First-principles data

Fr2LaAgBr6 (Fm-3m); r2SCAN+rVV10; nearest-neighbour Ag–Br distance 2.81 Å; nearest-neighbour La–Br distance 2.90 Å; nearest-neighbour Fr–Br distance 4.04 Å
Ba6As2NS (#14); r2SCAN+rVV10; nearest-neighbour Ba–N distance 2.72 Å; nearest-neighbour Ba–S distance 3.07 Å; nearest-neighbour Ba–As distance 3.29 Å
CuMoF6 (#139); r2SCAN+U; nearest-neighbour Cu–F distance 1.86 Å; nearest-neighbour Mo–F distance 1.93 Å
CePm2Sm3N6 (#12); r2SCAN; nearest-neighbour Ce–N distance 2.48 Å; nearest-neighbour Sm–N distance 2.52 Å; nearest-neighbour Pm–N distance 2.53 Å
BaLaBiFeO6 (#8); r2SCAN+U; nearest-neighbour Fe–O distance 2.00 Å; nearest-neighbour Bi–O distance 2.18 Å; nearest-neighbour La–O distance 2.44 Å; nearest-neighbour Ba–O distance 2.61 Å
Ti3Nb4Mo2 (#12); r2SCAN; nearest-neighbour Ti–Mo distance 2.67 Å; nearest-neighbour Nb–Mo distance 2.71 Å; nearest-neighbour Ti–Nb distance 2.79 Å
C14H12Br2CdN4S2 (#2); r2SCAN+rVV10; nearest-neighbour N–H distance 1.03 Å; nearest-neighbour C–H distance 1.08 Å; nearest-neighbour C–N distance 1.17 Å; C–C nearest-neighbor distance 1.35 Å; nearest-neighbour C–S distance 1.62 Å; nearest-neighbour Cd–N distance 2.26 Å
Eu4Bi2O (I4/mmm); r2SCAN+rVV10; nearest-neighbour Eu–O distance 2.44 Å; nearest-neighbour Eu–Bi distance 3.33 Å
CuMgCl4 (#14); r2SCAN+rVV10; nearest-neighbour Cu–Cl distance 2.31 Å; nearest-neighbour Mg–Cl distance 2.46 Å
Sc3HfSi8 (Pmm2); r2SCAN; Si–Si nearest-neighbor distance 2.35 Å; nearest-neighbour Sc–Si distance 2.71 Å; nearest-neighbour Hf–Si distance 2.72 Å
Na2C6O6S2Cl4·2H2O (P21/c); r2SCAN+rVV10; nearest-neighbour H–O distance 0.97 Å; C–C nearest-neighbor distance 1.40 Å; nearest-neighbour O–S distance 1.45 Å; nearest-neighbour C–Cl distance 1.72 Å; nearest-neighbour Na–O distance 2.30 Å
Ca3TeO6 (#146); r2SCAN; nearest-neighbour Te–O distance 1.93 Å; nearest-neighbour Ca–O distance 2.25 Å